DFT results

| Crystal | Symmetry | Method | Remark | me* [mₑ] |
|---|---|---|---|---|
| triclinic Al4Te3SeAt4 | P1, #1 | r²SCAN+D3(BJ) | doubtful | 0.38 |